Calculated properties

Within r2SCAN meta-GGA, In2GaAsP2 (space group Cc) is found to have a cell volume per atom of 24.6 A^3/atom.